First-principles data

TiCuTlTe₃ [No. 11]
functional: r²SCAN+rVV10
C46: -2.5 GPa

AuNiHf [No. 107]
functional: r²SCAN
C11: 222 GPa
C12: 155 GPa
C13: 134 GPa
C33: 280 GPa
C44: 64.1 GPa
C66: 116 GPa